{"formula": "amorphous SiO2 with 4.1 OH per nm²", "case": "reaction OH* + BuNH2 → C4H10N* + H2O (BuNH2 = butylamine), 1.45 nm² cell", "xc": "r2SCAN+rVV10", "remark": "this method missed its lab check on barriers; a lower path may exist; one patch of a glass that a learned potential made; the slab has a lower form", "barrier height measured from the adsorbed state [eV]": 1.67, "energy of the transition state with respect to the separated reactants [eV]": 0.35}
{"formula": "amorphous InGaZnO4 (cooled at 3 K/ps)", "case": "O atom (bonded to 1 In, 1 Ga and 2 Zn; 3.96 Å from the defect) at interstitial H (charge +1; as a hydroxyl; nearest metals Ga at 2.3 Å, Ga at 2.6 Å, In at 2.8 Å, In at 3.1 Å and In at 3.1 Å)", "xc": "HSE06 on r2SCAN geometries", "remark": "such values missed their lab check; a learned potential made the glass", "C_Q(¹⁷O) [MHz]": 3.59}
{"formula": "beta-Si₃N₄", "case": "Rhᵢ, charge -1, atom: Si with 4 N at 1.76 to 1.81 Å and 1 Rh at 2.46 Å, 2.5 Å from the defect", "xc": "PBEsol ΔSCF on r2SCAN geometries", "remark": "such values missed their lab check; the frozen core may make Si's shifts 10 to 20% too large", "Si 2p core-level binding energy shift from the defect-free crystal [eV]": -0.88}
{"formula": "4H-SiC", "case": "F(C)–Vac(Si) pair, on a hexagonal C lattice site and a quasi-cubic Si lattice site, total spin moment 1 μB in the 0 charge state and 0 μB in the -1 charge state", "xc": "HISS", "remark": "such barriers missed their lab check, and real ones can be far lower", "classical barrier for electron capture at charge state 0 (configuration-coordinate diagram) [eV]": 0.35, "Marcus barrier height for electron trapping at the defect with charge 0 [eV]": 0.36, "Marcus hole-capture barrier, q = -1 [eV]": 2.02}
{"formula": "a-SiN:H with 20 at.% H (Si₄₄N₆₂H₂₆ model)", "case": "reaction Si-N + HF → Si-F + H-N of one molecule with one Si-N bond, 3 typical bonds, averaged", "xc": "rev-vdW-DF2 on r2SCAN+rVV10 geometries", "remark": "the same calculation in r2SCAN+rVV10 missed its lab check on reaction energies; the glass is a bond-switching model; many such bonds gave no path; at some sites the attacked bond doesn't fully break", "overall reaction energy from the free gas molecule and guest-free glass to the product (negative if downhill) [eV]": 0.48}
{"formula": "Mo", "sg": "Im-3m, cubic", "case": "(100) cleavage through a layer of interstitial H, 20.14 H nm⁻² = 2 H per 2D primitive cell, cell charge q = 0, layer spacing d = 1.58 Å at the cut, H-bearing surface relaxed after cleavage", "xc": "DFT-r2SCAN", "remark": "may depend on the slab's thickness; r2SCAN probably overstates the clean faces' magnetism", "work function Φ (of the face with H) [eV]": 4.79}
{"formula": "α-Ge", "case": "Pt(Ge), spin-polarized, total moment 1 μB at charge state +1 and 0 μB at charge state 0", "xc": "DFT-HSE06", "remark": "the spin is unsure", "ΔQ (+1/0) [amu^½ Å]": 2.84, "maximum atomic displacement between charge states +1 and 0 [Å]": 0.11}
{"formula": "loss of one H atom from adsorbed CH₃C(C)CHC(CH₂)CH₃ to the Ru(0001) surface, leaving CH₃C(C)CHC(CH)CH₃* and H*", "xc": "RPBE//rev-vdW-DF2", "remark": "not checked against measurements", "reaction energy for separately adsorbed reactants and products [eV]": -0.48}
{"formula": "Si-O scission by HF with HCl (aqueous, SiO₂ modeled as the cluster Si(OSiH₃)₃-OH)", "case": "3 additional explicit water molecules, 1 M preassociated etchant, associative pathway", "xc": "ωB97M-V/C-PCM//B3LYP-D4", "remark": "this method missed its lab check", "Gibbs free energy at 25 °C of the fifth transition structure (breaking Si–O bond) referenced to the infinitely separated reactants [kJ/mol]": 37.4, "relative free energy of the product complex (PC) at 25 °C, with the sum of the isolated reactants set to zero [kJ/mol]": 1.3}
{"formula": "CoSi2", "case": "B step (close-packed, with a triangular microfacet) on the (111) surface, fluorite structure, unreconstructed, terrace ending in a whole Si-Co-Si layer, one layer high, from the vicinal (331) surface with terraces 7.6 Å wide, lowest-energy edge termination in PBEsol at midway chemical potentials, whose least coordinated atom is Co with 6 neighbours, stoichiometric", "xc": "RPBE on rescaled PBEsol geometries", "remark": "the same calculation in r2SCAN+rVV10 missed its lab check", "step energy per repeat unit along the edge [meV]": 503, "step energy per unit length [meV/Å]": 132.0}
{"formula": "monoclinic HfO₂", "sg": "P2₁/c, monoclinic", "case": "Ta(Hf), spin-polarized, total moment 1 μB at charge state 0 and 2 μB at charge state -1", "xc": "DFT-r2SCAN", "remark": "the host also self-traps holes; such values missed their lab check", "spectral width of the emission at T = 0 K (h⁺ capture, initial q = -1) [eV]": 0.49}
{"formula": "CuAl₂", "sg": "I4/mcm, tetragonal", "case": "interstitial I diffusion, kick-out path with I replacing lattice Al, fastest axis [001], HI and H₂ partial pressures of 1 bar each, dilute limit, compound formation neglected", "xc": "r2SCAN + harmonic transition-state theory", "remark": "not checked against measurements; the small cell strains the interstitial, raising its energy; the small cell strains the saddle, raising its energy; the whole cell distorts at a saddle, so it may depend much on the cell's size; one saddle of the network is mostly a move of host atoms, with an assumed prefactor", "log₁₀ of the permeability Φ (atoms m⁻¹ s⁻¹) at 100 °C": -55.7, "log₁₀ of the permeability Φ (atoms m⁻¹ s⁻¹) at 400 °C": -23.4, "log₁₀ of the permeability Φ (atoms m⁻¹ s⁻¹) at 800 °C": -8.3}
{"formula": "Ge in place of one Si atom 0.6 Å below the Co/Si-terminated CoSi(100) surface", "xc": "rev-vdW-DF2", "signed vertical distance of Ge above the clean slab's top atoms [Å]": -0.38, "off-center displacement of Ge [Å]": 0.26, "nearest Ge–Co separation [Å]": 2.28, "nearest Ge–Si separation [Å]": 2.67, "Ge Bader charge [e]": 0.18, "maximum displacement of the host atoms [Å]": 0.08}
{"formula": "aluminum and tantalum co-doped HfO₂, monoclinic P21/c polymorph, 12.5% and 12.5% of cation sites respectively", "case": "relaxed lattice parameters and positions (zero stress), one Hf₂₄Al₄Ta₄O₆₄ SQS, no configurational averaging", "xc": "r2SCAN+rVV10", "remark": "not checked against measurements", "VRH bulk modulus [GPa]": 217, "polycrystalline shear modulus in the Hill approximation [GPa]": 97}
{"formula": "a-In–Ga–Zn–O with cation ratio In:Ga:Zn = 1:1:4", "case": "In atom (neighbours O at 2.08, 2.14, 2.14, 2.15 and 2.21 Å; nearest metal Zn at 3.12 Å; 4.02 Å from the defect) at an O vacancy (charge +1; the missing O was bonded to 1 Ga and 3 Zn; nearest metals Ga at 1.7 Å, Zn at 1.7 Å, Zn at 2.2 Å, Zn at 2.6 Å and Zn at 2.9 Å)", "xc": "HSE06 on r2SCAN geometries", "remark": "not checked against measurements; a learned potential made the glass; this method's Ga and In couplings were 30 to 70% too small in two measured radicals; the isotropic part lacks core polarization; this form is never the stable one in HSE06", "A_iso(¹¹⁵In) [MHz]": -15.5, "¹¹⁵In hyperfine interaction along the principal axis of weakest coupling [MHz]": -15.1, "intermediate-magnitude principal value of the ¹¹⁵In hyperfine tensor [MHz]": -15.5, "¹¹⁵In hyperfine interaction along the principal axis of strongest coupling [MHz]": -15.7}
{"formula": "gaseous methoxo(methyl)bis(methylcyclopentadienyl)zirconium (Zr(MeCp)2Me(OMe))", "case": "Zr atom (bonded to O and 11 C), isolated, in vacuum", "xc": "PBEsol ΔSCF on r2SCAN+rVV10 geometries", "remark": "its lab check passed, but lacked some of these elements; less sure for a transition metal in a compound", "shift in Zr 3d5/2 core ionisation energy relative to zirconium attached to 4 Cl in ZrCl₄ gas [eV]": -3.36}